tetragonal AgGaAl2As2Te2 [P-4m2, #115], carriers: electrons by full matrix elements in PBEsol, on HSE06's bands → μn computed using full matrix elements 1900 cm²/Vs
tetragonal Be2SnGeP4 [I-4, #82], (100) surface plane by r²SCAN → γ_surf 1.1 J/m^2
tetragonal AgBiOSe [P4/nmm, #129] by r²SCAN → G 33 GPa, Young's modulus 87 GPa
cubic europium difluoride [Fm-3m, #225] by Boltzmann equation in r²SCAN (remark: without scattering by electrons or spins) → 300 K lattice thermal conductivity (LTC) in the lowest-κ direction from r2SCAN Boltzmann transport calculations 6.17 W/m-K, orientationally averaged κ_lat at 300 K from r2SCAN 6.17 W/m-K
orthorhombic Ba3Sc(CO3)F7 [Cmcm, #63] by AMSET without the carriers' screening of phonons (r²SCAN's bands fitted to HSE06's, with spin-orbit coupling) → AMSET hole drift mobility at T = 900 K 0.0 cm²/Vs, p-type PF_max (AMSET, 900 K) 0.0 μW/(cm K²), Seebeck coefficient calculated with AMSET at 900 K and a hole concentration of 10¹⁹ cm⁻³ 661 μV K⁻¹, dimensionless figure of merit at 900 K, optimized over hole concentration, for an assumed phonon thermal conductivity 0.00, hole mobility μh at 900 K along the second-highest-mobility axis (AMSET) 0.0 cm²/Vs, intrinsic hole–polar-phonon scattering rate at 900 K 4672.9 per ps
orthorhombic MgRhBi [Cmcm, #63] by r²SCAN+rVV10 → calculated density 9.63 g/cm³, ΔE vs. competing phases 81 meV/atom, cohesive energy 3.69 eV per atom, electronic DOS g(EF) 0.42 per eV per atom
rhombohedral Ca3ZnO4 [R-3c, #167] by r²SCAN → average volume per atom 13 Å³ per atom
orthorhombic Tb3ReB7 [Cmcm, #63] by r²SCAN → ΔHf -0.7 eV per atom
telluropalladinite (Pd9Te4) by r²SCAN → calculated density 10.29 g/cm³, ΔE vs. competing phases 7 meV/atom, cohesive energy 3.85 eV per atom, electronic DOS g(EF) 0.36 per eV per atom; vs observed: density 10.25 g/cm³ (telluropalladinite)
B1 calcia by r²SCAN+U+rVV10 → B0 120 GPa; vs observed: bulk modulus 114 GPa (rocksalt, adiabatic)
HgCd3Se4 [P-43m] by derived from AMSET without the carriers' screening of phonons (r²SCAN's bands fitted to HSE06's, with spin-orbit coupling), and from the phonons' Boltzmann equation (r²SCAN+rVV10) → peak n-type ZT at 600 K with the lattice thermal conductivity scaled from 300 K 0.311
perovskite calcium zirconium sulfide by r²SCAN+rVV10 → calculated density 3.43 g/cm³, ΔE vs. competing phases 19 meV/atom, cohesive energy 5.54 eV per atom
cubic NaZr3N4 [Pm-3m, #221] by r²SCAN → G 171 GPa, Young's modulus 412 GPa
B2 FeCo [Pm-3m, #221] by r²SCAN+DMFT at 600 K with a fixed double counting → T_vis of a 10 nm metal film from DMFT 20 %, paramagnetic gap from the DMFT optics calculation 0.0 eV, DMFT optical conductivity integrated up to 0.5 eV, normalized to the band-structure value 54 %, absorption coefficient at a wavelength of 5000 nm from dynamical mean-field theory 34.6 per μm, DMFT reflectance at 5000 nm 87 %, solar-weighted absorptance of a smooth, flat surface from dynamical mean-field theory 28.1 %; vs observed: FeCo (phase not stated): band gap 0 eV (metallic, no gap)
rhombohedral PbSb2Te4 [R-3m, #166], temperature: 900, doping: 20 by r²SCAN → complexity factor (n-type, 10²⁰ carriers/cm³, 900 K) 4.4, n-type power factor anisotropy at 900 K (best-axis peak over worst-axis value at the same doping) 1.2, complexity factor (p-type, 10²⁰ carriers/cm³, 900 K) 6.3, p-type power factor anisotropy at 900 K (best-axis peak over worst-axis value at the same doping) 1.7, two-signed Seebeck coefficient at 900 K 0.0 μV K⁻¹
cubic ThNiSn [F-43m, #216] by r²SCAN's bands fitted to HSE06's (with spin-orbit coupling) → electronic band gap used (HSE06 hybrid functional, spin-orbit effects included) 0.18 eV
Zr2Zn [I4/mmm], (102) surface by r²SCAN → γ_surf 1.8 J/m^2
orthorhombic Ca3AlAs3 [Pnma, #62] by an optimally tuned hybrid (PBE-based, with a spin-orbit correction) → computed Eg^dir − Eg (optimally tuned hybrid) 0.00 eV
orthorhombic Cu2ZnIn2S5 [C222, #21], element: S by the Bethe-Salpeter equation for an X-ray absorption spectrum (on r²SCAN's bands) (remark: at one of S's 3 sites) → S K-edge XANES first-peak cross section (BSE) 0.26 Mb
tetragonal Ag2GaBS4 [I-4, #82] by BSE on r²SCAN → S K-edge XLD 0.08 Mb, BSE core-exciton binding energy of the first S K-edge peak 0.0 eV
rhombohedral ZnGaPS [R3m, #160] by r²SCANh → ΔHf -0.8 eV per atom
Mg2InAsN4 [Pmn21] by r²SCAN → magnetization M 0.0 μB per atom
trigonal magnesium dibromide [P-3m1, #164] by r²SCAN+U → B0 14 GPa
trigonal LuCuTe2 [P3m1, #156] by r²SCANh (remark: without LO-TO splitting) → maximum zone-center phonon frequency (no LO-TO splitting) 167 cm^-1
orthorhombic vanadium(II) oxide [Pmmn, #59], (121) surface plane by r²SCAN → γ_surf 1.9 J/m^2
MgZn2-type TmRu2 by anisotropic Eliashberg theory in PBEsol → superconducting critical temperature Tc (anisotropic Migdal–Eliashberg) 6.9 K
monoclinic FeSiB [C2/m, #12] by r²SCAN → calculated density 5.25 g/cm³, ΔE vs. competing phases 56 meV/atom, cohesive energy 5.34 eV per atom, electronic DOS g(EF) 0.09 per eV per atom
monoclinic Hf3C2O [C2/m, #12] by r²SCAN, from the optical spectrum → intraband plasma energy ħω_p 5.18 eV
tetragonal KGaTe2 [I-42d, #122], (110) surface plane by r²SCAN+rVV10 → γ_surf 0.3 J/m^2
Suzuki-type Li6MgBr8 by r²SCAN → ΔHf -1.7 eV per atom
Cu3TaTe2Se2 [Cmm2] by AMSET without the carriers' screening of phonons (r²SCAN's bands fitted to HSE06's, with spin-orbit coupling) → AMSET hole drift mobility at T = 600 K 274 cm²/Vs, p-type PF_max (AMSET, 600 K) 22.1 μW/(cm K²), Seebeck coefficient calculated with AMSET at 600 K and a hole concentration of 10¹⁹ cm⁻³ 312 μV K⁻¹, dimensionless figure of merit at 600 K, optimized over hole concentration, for an assumed phonon thermal conductivity 0.94, hole mobility μh at 600 K along the second-highest-mobility axis (AMSET) 235 cm²/Vs, intrinsic hole–polar-phonon scattering rate at 600 K 11.1 per ps
Zr8O3N2 [R-3m] by r²SCAN → magnetization M 0.0 μB per atom